First-principles data

According to HSE06 ΔSCF on r2SCAN geometries, a tungsten substitutional on hafnium adjacent to interstitial oxygen in ordered Hf0.5Zr0.5O2 (space group Pc) (polar orthorhombic phase, Hf and Zr in alternate (001) planes, charge +2, on the O site with 2 Zr at 2.04 to 2.16 Å and 1 Hf at 2.13 Å, atom: O with 1 O at 1.44 Å, 2 Zr at 2.11 to 2.15 Å and 1 Hf at 2.70 Å, part of the defect) (remark: such values missed their lab check) has an O 1s core-level binding energy shift relative to the average over O sites in the perfect crystal of 2.74 eV.
According to r2SCAN-D4//ωB97X-D3(BJ), the gas-phase dissociative electron attachment e⁻ + TiCp(NMe2)3 → Ti(NMe2)3⁻ + Cp (remark: not checked against measurements; a ground state's spin is unsure) has a thermochemical threshold at 0 K of 3.35 eV.
According to PBE0-D3(BJ)/SMD//B3LYP-D4, Ge–Si bond cleavage in GeF3-SiH3 (a cluster model of SiGe) by F⁻ in aqueous solution (microsolvated by 3 extra waters, 1 mol/L etchant, associative route) (remark: this method missed its lab check; no saddle was found, so a constrained structure stands in for it; in ωB97M-V/SMD it lies below a neighboring minimum, so is no barrier from that side) has a relative Gibbs energy of TS1 (Ge-F formation, 25 °C, separated reactants taken as zero) of 36.0 kJ/mol.
According to r2SCAN meta-GGA, the silver interstitial in W2C (space group P-31m) has an Ag Bader charge of -0.18 e, a local magnetic moment on Ag of 0.0 μ_B, a relaxation volume of 15.5 Å^3, a minimum Ag-C distance of 2.30 Å and a minimum Ag-W distance of 2.53 Å.
At the ωB97X-D3(BJ) level, gaseous AlOCl2⁻ (singlet, anion of: dichlorooxoaluminium) shows an Al–O separation of 1.619 Å, an Al–Cl distance (center to ligand) of 2.162 Å, a θ(Cl–Al–Cl) of 104 ° and a ∠Cl–Al–O of 128 °.
According to HSE06 hybrid DFT, a defect of charge +2 consisting of holes self-trapped as a peroxide in an amorphous oxide of indium, gallium and zinc in the atomic ratio 2:1:2 (located within a few Å of an O atom contributing to the VBM, whose bonds were originally 2.02 and 2.08 Å to In and 2.14 Å to Zn, εF at the CBM, relative to the defect-free host) (remark: a learned potential made the glass; not checked against measurements, and a related check on crystals missed; one site in one model; includes a lasting rearrangement of the glass) has a formation energy at charge +2 of 2.88 eV.
According to rev-vdW-DF2, SiCl3OCH(CH3)2 on the Si/Ti-terminated C54 TiSi2(131) surface (a < b < c setting) (remark: this method missed its lab check on binding energies) has a harmonic-oscillator adsorption free energy at 10 Pa, 200 °C of 0.20 eV, a harmonic-oscillator adsorption free energy at 10 Pa, 300 °C of 0.48 eV and a harmonic-oscillator adsorption free energy at 10 Pa, 400 °C of 0.76 eV.
According to optB88-vdW//r2SCAN+rVV10, the reaction O-H* + HfCp(NMe2)3 → O-Hf(C5H5)(NMe2)2* + HNMe2 (HfCp(NMe2)3 = (cyclopentadienyl)tris(dimethylamido)hafnium) at a full inhibitor layer of (dimethylamino)trimethylsilane (bound by SiMe3(NMe2) + H* → SiC3H9* + C2H7N; 2.5 per nm²) on amorphous HfO2 with 6.7 OH/nm² (in-plane cell area 1.19 nm²) (remark: not checked against measurements; a surface atom is drawn up, over an unknown barrier; one patch of a glass that a learned potential made; other bonds change too; the separated products may be too high) has a net reaction energy with reactants and products at infinite separation of -0.17 eV.
According to HSE06+rVV10 on r2SCAN+rVV10 geometries, one Zr atom on free-standing pristine monolayer 1T-PtSe2 (remark: not checked against measurements) has a penetration barrier through the sheet from the most stable site of 3.87 eV.
At the r2SCAN meta-GGA level, O vacancy decorated with 2 F atoms near the amorphous Al2O3/amorphous In3GaZn2O8 interface (within non-crystalline Al2O3, 0.4 Å from interface no. 1) (remark: one site in one model; a lower structure may be missing; not checked against measurements) shows a passivation energy gain relative to 2 free F atoms (positive = bound), for the Fermi level at EV in a-In3GaZn2O8 of 5.85 eV, a −ΔE for the capture of 2 free F atoms, EF at midgap of a-In3GaZn2O8 of 7.03 eV and an energy released on binding 2 free F atoms, for EF = E_CBM of amorphous In3GaZn2O8 of 8.21 eV.
At the RPBE//rev-vdW-DF2 level, the SiFCH3* fragmentation step giving CH3* + SiF* on an W(110) slab shows a barrier height from the adsorbed reactant to the transition state of 0.40 eV.
According to DFT-LDA, antiparallel bilayer ZrSe2 sliding from AbC AcB to AbC BaC stacking (stacking notation starts at the bottom, capitals mark anions) (remark: the same calculation in r2SCAN+rVV10 missed its lab check; rough, as the gap is nearly or fully closed) has a width of a shear stacking boundary according to the Frenkel-Kontorova model of 4.50 nm.